DFT results

[HSE06 hybrid DFT] MgZr₆Sn (P6̄m2), Ta incorporated on the Zr sublattice (TaZr) (site 1 of 2), 1/18 substitution: electronic DOS in a window of about ±0.4 eV centered on the Fermi energy = 0.502 states/eV per atom